Simulation summary

DFT (r2SCAN) predicts that the (10-11) Ba₂Ge₅O₁₈Si₃ surface (P-6, hexagonal) (remark: perhaps lowered by a distortion) has a specific surface energy of 1.29 J/m2.

DFT (r2SCAN) predicts that the (301) LuNi₄P₂ surface (P4₂/mnm, tetragonal) (spin-unpolarized) has a specific surface energy of 1.90 J/m2.